Within SevenNet-l3i5+D3(BJ) (machine-learned potential), a 2D slab of Bi1 Cl1 In1 P1 (R3m) (layer count 2) is found to have a cleavage energy E$_{cl}$ of 0.59 J/m².